DFT results

We ran PBE+D3(BJ) on NbMoS2Se2 (space group P-6m2, no. 187) and found that its heat of formation is -0.88 eV/atom.
When intermetallic Ti2W2Co5Ni (space group P4/mmm, no. 123) is calculated with SevenNet-0 (machine-learned potential), the elastic stiffness coefficient c11 is 159.2 GPa, the elastic stiffness coefficient c12 is 226.1 GPa, the elastic stiffness coefficient c13 is 183.8 GPa, the elastic stiffness coefficient c33 is 326.8 GPa and the elastic stiffness coefficient c44 is 73.27 GPa.
When HfTi3CN (space group Amm2, no. 38) (-3% strain applied along the [100] axis) is calculated with DFT-PBEsol, the a is 3.025 Å, the b is 7.019 Å, the unit-cell parameter c is 7.344 Å, the D_calc is 7.415 g/cc, the mean NN distance is 2.089 Å and the min. C–1NN distance is 2.068 Å.
When L12 Ni3Fe (space group Pm-3m) is calculated with DFT-PBE, the bulk modulus K is 197 GPa.
When hexagonal YAlO3 (space group P63/mmc, no. 194) (+1.5% isotropic strain within the (11-20) plane) is calculated with PET-OMat-S (machine-learned potential), the E(ε) − E(0) is 4.363 meV/atom and the mean biaxial stress (tension positive) is 3.919 GPa.
When intermetallic Fe7Ni (space group C2/m, no. 12) (uniaxial ε_[100] = +1.6%, ε_⊥ = 0) is calculated with EAM (force field), the E(ε) − E(0) is 3.323 meV/atom and the uniaxial stress σ (positive in tension) is 5.556 GPa.
We ran DFT (LDA) on calcium titanium manganese oxide (Ca2TiMnO6) (space group P4/mmm, no. 123) (remark: not the ground state) and found that its a is 3.755 Å, its unit-cell parameter c is 7.453 Å, its D_calc is 4.407 g/cc, its mean NN distance is 2.003 Å, its min. O–1NN distance is 1.814 Å and its maximum distance from O to its first-shell neighbors is 1.912 Å.
When vanadium silicide (VSi) (space group Cmmm, no. 65) is calculated with AM05 (remark: without LO-TO splitting), the highest optical phonon frequency at Γ is 436 cm-1.